Calculated properties

We ran vdW-DF-C09 on fluorite-type PtAl2 and found that its lowest optical phonon at the zone centre (negative if imaginary) is 235.9 cm⁻¹.
We ran DFT-r2SCAN on LiNbO3-type ZnGeO3 (under uniaxial strain of +1% in the [11-20] direction) and found that its lowest optical phonon at the zone centre (negative if imaginary) is 124.8 cm⁻¹, its mean electronic relative permittivity is 4.315 and its long-wavelength refractive index (mean over directions) is 2.077.
When Cu2CdSiS4 in Pmn21 (+0.75% uniaxial strain along [010]) is calculated with DFT-PBEsol, the lowest optical phonon at the zone centre (negative if imaginary) is 50.11 cm⁻¹.
We ran rigid-ion Morse (force field) on CaZrTi2O7 in C2 (remark: doubtful: it relaxed to a cell whose proportions differ from the given one's by over 8%) and found that its lowest optical phonon at the zone centre (negative if imaginary) is -55.40 cm⁻¹.
When rhombohedral Al2PSb in R3m is calculated with DFT-HSE06, the lowest optical phonon at the zone centre (negative if imaginary) is 47.45 cm⁻¹.
We ran PET-MAD-S 1.6 (machine-learned potential) on trigonal Cd2OS in P3m1 (under an applied pressure of 1 GPa) and found that its lowest optical phonon at the zone centre (negative if imaginary) is 40.47 cm⁻¹.
We ran PET-MAD-S 1.6 (machine-learned potential) on BaSrZn2SiAl in P3m1 and found that its lowest optical phonon at the zone centre (negative if imaginary) is 72.11 cm⁻¹.
We ran HSE06+D3(BJ) on 2H-TaS2 (under uniaxial strain of -1.5% in the [1-100] direction) and found that its lowest optical phonon at the zone centre (negative if imaginary) is 34.47 cm⁻¹.